Calculated properties

We ran DFT-PBEsol on AlInSb2 in Ima2, orthorhombic and found that its energy of formation is -0.08 eV/atom.
When Pt3S2Se4 in C2/m, monoclinic is calculated with PET-OMat-S (machine-learned potential) (remark: doubtful: it includes the strain energy of another functional's geometry), the energy of formation is -0.36 eV/atom.
We ran PBE+U on Eu6O4Cl3Br in Pmn21 and found that its energy of formation is -2.86 eV/atom.
We ran DFT-r2SCAN on stannic oxide (SnO2) in P6_222, hexagonal and found that its energy of formation is -1.36 eV/atom. In the lab, SnO2 (tetragonal, P42/mnm) shows a formation enthalpy of -580.7 kJ/mol (298 K).
We ran DFT-PBE on LiAgCl2 in P4/mmm and found that its energy of formation is -1.15 eV/atom.
When CuScO2 in P-6m2 is calculated with DFT-r2SCAN (remark: doubtful: it includes the strain energy of another functional's geometry), the energy of formation is -2.21 eV/atom.
When ZrMoPd6 in Pmm2 is calculated with DFT-PBE, the energy of formation is -0.42 eV/atom.
We ran DFT-r2SCAN on Ge5P8Si in Pm, monoclinic (remark: doubtful: it includes the strain energy of another functional's geometry) and found that its energy of formation is 0.22 eV/atom.
We ran DFT-r2SCAN on AuNi2Sn in P4/mmm, tetragonal and found that its energy of formation is -0.04 eV/atom.
We ran DFT (LDA) on Ti3Nb2VN6 in Amm2 (remark: doubtful: it includes the strain energy of another functional's geometry) and found that its energy of formation is -1.78 eV/atom.
When InNi2Sn in Fm-3m, cubic is calculated with PET-OMat-S (machine-learned potential), the energy of formation is -0.06 eV/atom.
When CrO6W in P2_1, monoclinic is calculated with DFT-PBEsol, the energy of formation is -1.87 eV/atom.
We ran DFT-PBEsol on Ca2O6TiZr in Pmm2, orthorhombic and found that its energy of formation is -3.23 eV/atom.
We ran DFT-PBEsol on BCuSi in P6_3/mmc, hexagonal and found that its energy of formation is 0.39 eV/atom.
When ZnSnN2 in P-6m2 is calculated with rev-vdW-DF2, the energy of formation is 0.61 eV/atom.
We ran MACE-MPA-0 (machine-learned potential) on KBaFe4As4 in C2/m and found that its energy of formation is -0.40 eV/atom.
When Ta2I in C2/m is calculated with LAK (remark: doubtful: it includes the strain energy of another functional's geometry), the energy of formation is 0.56 eV/atom.
When C2GeSnTa2 in P3m1, trigonal is calculated with PW91 (remark: doubtful: it includes the strain energy of another functional's geometry), the energy of formation is 0.37 eV/atom.
When Li2Sr in Fd-3m, cubic is calculated with DFT-PBEsol, the energy of formation is 0.00 eV/atom.
We ran SevenNet-l3i5 (machine-learned potential) on CrGeNb in P3m1, trigonal (remark: doubtful: it relaxed to a cell whose proportions differ from the given one's by over 8%) and found that its energy of formation is 0.13 eV/atom.
When ZrCo6Ge4Si2 in P-6m2 is calculated with DFT-r2SCAN, the energy of formation is -0.31 eV/atom.
When HfO6SnSr2 in P4/mmm, tetragonal is calculated with SCAN (remark: doubtful: it includes the strain energy of another functional's geometry), the energy of formation is -3.12 eV/atom.
When PtSSe3Ti in P3m1, trigonal is calculated with DFT-r2SCAN (remark: doubtful: it includes the strain energy of another functional's geometry), the energy of formation is -0.88 eV/atom.
We ran RPBE+D3 on KLiH2S2 in P-4m2 and found that its energy of formation is -0.70 eV/atom.